Crystal; Symmetry; System; Method; Result
Sc4RhPd3; P4/mmm, tetragonal; In dopant on a Pd site (next to 6 Pd and 8 Sc), 1 in 12; r2SCAN+rVV10; density of electronic states g(E) within roughly 0.4 eV on either side of the Fermi level 0.623 states/eV per atom
Mg2Ir5AlB2; P4/mbm, tetragonal; Pt dopant on an Ir site (4-fold site), 1 in 20; r2SCAN; "unit-cell parameter a 9.392 Å; unit-cell edge length c 2.924 Å; mean distance between the dopant and its 4 nearest neighbours 2.278 Å; per-atom volume change ΔV/V0 0.237 %"
ordered Sr0.75Ca0.25Al2; P3m1, trigonal; neutral Sr-site vacancy (next to 12 Al and 4 Sr), 36-atom cell; r2SCAN; "average outward relaxation of the first-neighbor shell around the defect -0.026 Å; maximum displacement of a host atom from its unrelaxed position 0.227 Å"
Mg7TiH16; Fm-3m, cubic; -; LAK; "density of electronic states g(E) within roughly 0.4 eV on either side of the Fermi level 0.032 states/eV per atom; largest atomic spin magnetic moment 1.260 μB"
BeZnTe2; Cm; (010) surface, 4.1 Å film; HSE06; conduction band minimum below the vacuum level 2.61 eV
CaPt2AlSi(100) surface; P4/nmm, tetragonal; 12.4 Å film; r2SCAN; surface energy per unit area 1.17 J m-2
ordered BaSe0.25Te0.75; Pmmm, orthorhombic; neutral Ba-site vacancy (site 1 of 3), 32-atom cell; HSE12; "calculated largest gap near EF 2.172 eV; largest atomic spin magnetic moment 0.349 μB"
HfZrTaSi6; P2, monoclinic; neutral antisite Hf on the Ta sublattice, 36-atom cell; HSE06; density of electronic states g(E) within roughly 0.4 eV on either side of the Fermi level 0.239 states/eV per atom
Ni2CuAl4; Amm2; (010) surface, 4.1 Å film; PBEsol; surface energy per unit area 2.08 J m-2
TlCdCrCl6; P312; (11-20) surface, 9.7 Å film; HSE12; VBM depth below vacuum 8.29 eV
Ag3PSe4(100) surface; Pmn2_1, orthorhombic; 3.9 Å film; r2SCAN; calculated bandgap energy 1.54 eV
Ag6Cu5Al; Amm2; -; HISS; density of electronic states g(E) within roughly 0.4 eV on either side of the Fermi level 0.243 states/eV per atom